Computed values

Compound  Symmetry  Method  Number of 3p electrons per silicon atom in filled states  Centroid of the occupied Si 3p PDOS (E$_{VBM}$ = 0) [eV]  Number of 2p electrons per nitrogen atom in filled states  Centroid of the occupied N 2p PDOS (E$_{VBM}$ = 0) [eV]
Ca$_3$LiN$_5$Si$_2$  C2/c  r2SCAN  1.2  -4.34  4.7  -2.38